Simulation summary

interstitial H in non-crystalline In-Y oxide of metal ratio In:Y = 5:1 | HISS (remark: a learned potential made the glass; leaves out levels buried in the valence band) | standard deviation among sites of the filled Kohn-Sham level of hydrogen, charge state -1: 0.17 eV
H interstitial in 3:1:2 (In:Sn:Zn) amorphous In-Sn-Zn oxide | DD-PBE0 (remark: a learned potential made the glass; leaves out levels buried in the valence band) | standard deviation among sites of the filled Kohn-Sham level of hydrogen, charge state -1: 0.16 eV
H interstitial in 1:1:1 (In:Ga:Sn) amorphous In-Ga-Sn oxide | HISS (remark: a learned potential made the glass; leaves out levels buried in the valence band) | standard deviation among sites of the filled Kohn-Sham level of hydrogen, charge state -1: 0.28 eV